| Compound | System | Functional | Largest Cl-W-H angle [degrees] | H-W-H angle [degrees] |
|---|---|---|---|---|
| gaseous WH2Cl4 | name: tetrachlorodihydridotungsten | ωB97X-D3(BJ) | 142 | 61 |